[r2SCAN+rVV10] h-BN-like Al0.67Sc0.33N with 16.7% La substitution on the cation sublattice, layers constrained to be planar, 0% biaxial strain relative to the wurtzite phase's (0001) plane, one Al24Sc16La8N48 SQS cell: mean qB(Al) = 2.48 e, mean qB(Sc) = 1.86 e, mean qB(La) = 1.77 e, mean qB(N) = -2.16 e
[B2GP-PLYP-D3(BJ)//ωB97X-D3(BJ)] dissociative electron capture by gaseous WClBr to give WBr + Cl⁻ (remark: not checked against measurements; a ground state's spin is unsure): thermochemical onset at 0 K = 1.07 eV
[LAK on r2SCAN geometries] amorphous In-Zn oxide (In:Zn = 2:1), In atom (neighbours O at 2.12, 2.14, 2.15, 2.32, 2.40 and 2.45 Å; nearest metal Zn at 2.94 Å; 4.39 Å from the defect) at an O vacancy (charge +1; the missing O was bonded to 3 In; nearest metals In at 2.0 Å, In at 2.1 Å, In at 2.9 Å, In at 3.2 Å and In at 3.7 Å) (remark: a learned potential made the glass; it may ionize in a larger cell; this form is never the stable one in HSE06): s-orbital spin population in the atom's PAW sphere = 0.004 electrons, p-orbital spin population in the atom's PAW sphere = 0.001 electrons, l = 2 spin population in the atom's PAW augmentation sphere = 0.000 electrons
[RPBE//rev-vdW-DF2] NH/TaSi2(10-12) adlayer system with Si termination, A = 1.53 nm² (remark: not checked against measurements; the surface itself rearranges; at best metastable in rev-vdW-DF2): ΔEf per adsorbate at 16.4 nm^-2 vs. NH3(g) and H2(g), mean = 0.06 eV
[B3LYP-D4/C-PCM] the first intermediate in the aqueous cleavage of the Ge-Si bond of Ge(SiH3)(OH)2-SiH3 (a cluster model of SiGe) by water (helped by ethylenediamine), 3 further explicit waters, etchant at 1 mol/L, associative path; at this point: adduct: Ge–Si distance to the leaving group = 2.400 angstrom
[r2SCAN on HSE06 geometries] α-quartz silica, H-H pair (H_i–H_i), charge -1, spin 1/2, about C2 symmetry, nucleus: Si with 2 H at 1.63 Å and 4 O at 1.68 to 1.73 Å, 1.63 Å from the atom with the most spin (remark: this charge is never the stable one): N↑ − N↓ in the atom's Voronoi cell = 0.043 electrons
[ωB97M-V//ωB97X-D3(BJ)] gas-phase reaction WF5(SH)⁻ → WF5 + SH⁻ (remark: not checked against measurements): 0 K dissociation energy = 3.33 eV
[HSE06 ΔSCF on r2SCAN geometries] beta-Si3N4 in P63/m, Ge on Si's site next to O on N's site, charge -1, on the N site with 3 Si at 1.73 Å, atom: O with 2 Si at 1.63 to 1.64 Å, part of the defect (remark: such values missed their lab check): ΔEB(O 1s) relative to O_N (q = +1) = -2.97 eV
[PBEsol on rescaled r2SCAN geometries] Cu (copper) in Fm-3m, #225, In-Pd complex formed by replacing two Cu atoms with one In and one Pd, 3.53 Å pair in a 108-site cell, parent sites 3.57 Å apart, 4 host atoms common to both first shells (remark: the same calculation in r2SCAN missed its lab check on indium's pairs in Cu and Ag): E_bind (> 0 attractive, < 0 repulsive) = 0.033 eV
[HSE06 on r2SCAN geometries] amorphous oxide with a metal composition of In:Ga:Zn = 4:2:3, O atom (bonded to 1 In and 2 Ga at 1.92 to 2.17 Å), sample 5, generated by quenching, no defect introduced (remark: such values missed their lab check; a learned potential made the glass): ¹⁷O QCC (C_Q) = 4.09 MHz
[rev-vdW-DF2 on r2SCAN+rVV10 geometries] single Zn atom on Se-deficient freestanding monolayer 1H-WSe2, two neighbouring Se atoms removed from the top surface (remark: the same calculation in r2SCAN+rVV10 missed its lab check): adsorption energy at the most stable site, relative to the isolated atom (positive = bound) = 0.40 eV, transition-state energy for penetration relative to the free atom = 2.49 eV, relative energy of the deepest site (zero: adatom on pristine sheet) = -0.26 eV, saddle-point energy for permeation through the sheet, relative to an adatom on the pristine sheet = 2.63 eV
[transition-state theory on RPBE//r2SCAN+rVV10] hydroxylated α-Al2O3(0001), with 15.3 bridging OH per nm², reaction O-H* + O-Co(C5H5)* → (O)2Co* + CpH (later ligand exchange; following O-H* + CoCp2 → O-Co(C5H5)* + CpH; the grafted Co is bonded to one O and two OH of the surface), 1.37 nm² cell (remark: r2SCAN+rVV10 missed its lab check on barriers; a spin crossing wasn't calculated; the products lie above the transition state; the reference surface isn't in its lowest form; the surface rearranged as it relaxed): log10[k(100 °C)/s⁻¹], starting from the first state of the path = -5.9, log10[k(200 °C)/s⁻¹], starting from the first state of the path = -2.1, log10[k(300 °C)/s⁻¹], starting from the first state of the path = 0.4, log10[k(400 °C)/s⁻¹], starting from the first state of the path = 2.2
[DFT-HSE06] interstitial hydrogen near the interface between Al2O3 and Si(001), 0.2 Å into the Si from interface 2, the lower (001) face of Si against Al2O3, bonded to 1 O at charge +1, bonded to 1 Si at charge -1 (remark: one site in one model; this method missed its lab check): U_eff = E(q+1) + E(q−1) − 2E(q) at q = 0 = -0.56 eV
[optB88-vdW//r2SCAN+rVV10] OH-terminated amorphous HfO2 (6.7 OH nm⁻²), reaction O-H* + HfI4 → O-HfI3* + HI at a full inhibitor layer of butylphosphonic acid (bound by BuPO3H2 + OH* → PC4H10O3* + H2O; 3.3 per nm²), less one molecule per cell,, supercell area of 1.19 nm² (remark: not checked against measurements; from a constrained structure, not a true saddle; one patch of a glass that a learned potential made; the products lie above the transition state): ΔETS (vs. separated reactants) = -0.62 eV, ΔE‡ shift of the TS level by the inhibitor (inhibited − uninhibited, best site on each) = 1.36 eV
[ωB97M-V/SMD//B3LYP-D4] aqueous-phase reaction of Y(OH)2(OY(OH)2(H2O))(H2O) with HF to give YF(OH)2(H2O) and Y(OH)3(H2O), solutes in molecular (undissociated) form, 1 M in pure water, implicit solvation only (remark: checked against only a few measurements; the continuum hydrates HF too weakly): G(products) − G(reactants) at 25 °C = -29.6 kJ/mol, ΔrE (electronic) = -16.9 kJ/mol
[DFT-HSE06] InP (indium phosphide), Au interstitial defect, Δμi = 0 for all elements, relative to the elemental phases (remark: a lower state may be missing; not checked against measurements): formation energy for EF in the middle of the band gap = 1.77 eV, favoured charge state with the Fermi energy at the middle of the band gap = 1 e, formation energy at the VBM for charge state +1 = 1.06 eV
[optB88-vdW//rev-vdW-DF2] the reaction CH3NH* → CH3* + NH* on Ru(0001) (remark: the same calculation in rev-vdW-DF2 missed its lab check): activation energy (Ea) relative to the adsorbed reactant state = 1.31 eV
[r2SCAN+rVV10] clean (110) surface of tungsten, reaction [C5H7O2]* + MoO2Cl2 → Cl* + [C5H7O2]MoO2Cl* at a full inhibitor layer of acetylacetone (enol) (bound by Hacac → C5H7O2* + ½ H2; 2.7 per nm²), supercell area of 1.48 nm² (remark: an unconfirmed saddle): reacting Mo-O distance at the transition state = 2.06 angstrom, reacting Mo-Cl distance at the transition state = 3.13 angstrom, reacting Cl-W distance at the transition state = 2.41 angstrom
[rev-vdW-DF2] Ti(N(CH3)2)2(HCl)(NH2)Cl adsorbed on N/Ti-terminated TiN(100): largest Ti-Cl bond length inside the adsorbate = 2.94 angstrom, chlorine–hydrogen bond length in the adsorbate = 1.32 angstrom
[r2SCAN with semicore states] amorphous indium gallium oxide with an atomic In:Ga ratio of 1:1, O atom (bonded to 1 In and 2 Ga at 1.88 to 2.17 Å), sample 1, generated by quenching, no defect introduced (remark: such values missed their lab check; a learned potential made the glass): ¹⁷O QCC (C_Q) = 4.40 MHz
[DFT (LDA)] Pca21-phase Hf0.5Zr0.5O2 doped with 6.25% Y and 6.25% Ga (cation-site basis) and containing 3.12% compensating O vacancies (O-site basis), unstressed, one Hf14Zr14Y2Ga2O62 special quasi-random structure, single-domain, long axis labelled 1, positive 3 along the polarization relative to the fluorite parent phase (remark: not checked against measurements): d33 = -0.6 pm/V, d31 = 10.0 pm/V, d32 = -10.1 pm/V, d15 = 4.6 pm/V, d24 = 12.1 pm/V, effective d33,f of a film clamped by its substrate, along c = -1.40 pm/V
[RPBE on rescaled r2SCAN geometries] Au (gold) in Fm-3m, #225, freestanding [100]-oriented nanowire, 0.57 nm in diameter,, periodic cell of 6 atoms, current parallel to the wire, at 300 K (remark: not checked against measurements; partly reconstructed from the ideal cut): ballistic quantum conductance at ΔEF = -0.2 eV = 3.00 G₀, ballistic quantum conductance at ΔEF = -0.1 eV = 3.00 G₀, ballistic quantum conductance at ΔEF = +0.1 eV = 3.00 G₀, ballistic quantum conductance at ΔEF = +0.2 eV = 3.00 G₀
[r2SCAN + spin-orbit coupling + Boltzmann transport with a constant mean free path] ZrMo2 Laves phase, DFT-r2SCAN optimised crystal structure (remark: the same calculation in r2SCAN missed its lab check): ordinary Hall coefficient R0 in the weak-field limit at 295 K (negative for electron-like carriers) = 0.200 ×10⁻¹⁰ m³/C
[r2SCAN with HSE06 band edges] orthorhombic tantalum(V) nitride, W interstitial defect (remark: a lower state may be missing; an unsure finite-size correction; such peaks were too low in GaN): Eem (radiative h⁺ capture, initial charge +4) = 0.76 eV